Computed values

amorphous InGaZnO4 with 6.9 OH per nm², surface Ga atom (bonded to 4 O, and to N of the adsorbate; 0.8 Å below the adsorbate-free surface's top heavy atom) beside intact adsorbed Hf(NMe2)4, coverage 0.86 per nm² by PBEsol ΔSCF on r2SCAN+rVV10 geometries (remark: its lab check passed, but had no case like this; one small patch, and a learned potential made the glass; the surface is metastable, as it has a lower form) => Ga 2p3/2 BE shift from the substrate signal 0.04 eV